DFT results

Formula, Case, Theory, Remark, Outward E_kin of OH after escape (estimate for 7.527 eV recoil) [eV], Outward E_kin of OH after escape (estimate for 9.323 eV recoil) [eV]
initially clean m-HfO2(-111) carrying 0.8 added HBr per nm², "recoil ejection of OH from the surface, recoil group: whole OH, direction: outward normal, O-Hf bonds to surface: 2, depth of group's O below highest atom: 1.11 Å, cell: 1.31 nm², temperature: 0 K", r²SCAN molecular dynamics, not checked against measurements, 0.26, 2.29